First-principles data

Compound; Symmetry; System; Method; Remark; Surface energy [J m⁻²]; experimental value
LaNiZn; P-62m; (10-10) surface, 6.2 Å film; r²SCAN+rVV10; doubtful: it includes the strain energy of another functional's geometry; 1.41; -
monoclinic WP2(110); C2/m; 5.8 Å thick film; DFT (LDA); doubtful: it includes the strain energy of another functional's geometry; 1.80; -
lithium niobate-type ZnGeO3(11-20); -; 7.5 Å thick film; PET-OMAD-S (machine-learned potential); -; 1.16; -
monoclinic NiPtGe2(010); P21/m; 5.4 Å thick film; DFT-PBE; doubtful: it includes the strain energy of another functional's geometry; 1.26; -
cubic Ag2Ru(111); Fm-3m; 3.6 Å thick film; PET-OMat-S (machine-learned potential); -; 0.77; -
CoCu; P-6m2; (11-20) surface, 8.6 Å film; SevenNet-l3i5 (machine-learned potential); -; 1.92; -
AgIn; C2/m; (100) surface, 14.3 Å film; DFT-PBEsol; doubtful: the cells may differ in a second way, such as a distortion that only some of them made, so their differences needn't come from the stated change; 0.60; -
KInS2; R-3m; (11-20) surface, 5.9 Å film; PET-OMat-S (machine-learned potential); -; 0.31; -
ZrSSe; Imma; (110) surface, 5.3 Å film; DFT-r2SCAN; -; 0.49; -
bcc Cr(001); -; 4.2 Å thick film; DFT-r2SCAN; doubtful: it includes the strain energy of another functional's geometry; 2.29; Cr (bcc, Im-3m): mean surface energy = 2.2 J/m²
CuPt-type GaInP2(11-20); -; 6.0 Å thick film; MACE-MPA-0 (machine-learned potential); -; 0.59; -
rutile VO2(001); P42/mnm; 7.0 Å thick film; PET-OMat-S (machine-learned potential); -; 1.51; -
SiC; P63/mmc; (11-20) surface, 5.7 Å film; non-SCC DFTB (tight binding); -; 1.66; SiC (phase not stated): mean surface energy = 2.8 J/m² (ceramic)
orthorhombic AlGa4P5(100); Imm2; 7.8 Å thick film; revPBE; doubtful: it includes the strain energy of another functional's geometry; 0.68; -
ferroelectric NbLiO3(11-20); R3c; 10.3 Å thick film; AM05; doubtful: it includes the strain energy of another functional's geometry; 1.09; -
antifluorite Mg2Ge(311); -; 9.6 Å thick film; DFT-PBEsol; -; 1.21; -
cubic Ag(001); Fm-3m; 8.2 Å thick film; DFT-PBEsol; -; 1.11; Ag (Fm-3m): mean surface energy = 1.14 J/m² (crystal-vapor)
rhombohedral Si2CGe(11-20); R3m; 7.0 Å thick film; PET-MAD-S 1.6 (machine-learned potential); -; 1.25; -
tetragonal Li3SbO4(100); I4/mmm; 10.4 Å thick film; DFT-PBEsol; -; 0.66; -
hexagonal Li3Sb; P63/mmc; (0001) surface, 8.3 Å film; PW91; doubtful: it includes the strain energy of another functional's geometry; 0.36; -
Zr4AgCu; C2/m; (100) surface, 22.7 Å film; DFT (LDA); doubtful: it includes the strain energy of another functional's geometry; 2.43; -
tetragonal TiHfN2(110); P4/mmm; 8.7 Å thick film; PET-OMAD-S (machine-learned potential); -; 1.34; -
cuprite-type Ag2O; Pn-3m; (111) surface, 10.7 Å film; SevenNet-0 (machine-learned potential); -; 0.46; -
BaSnF6; R-3; (11-20) surface, 7.6 Å film; DFT-r2SCAN; doubtful: it includes the strain energy of another functional's geometry; 0.26; -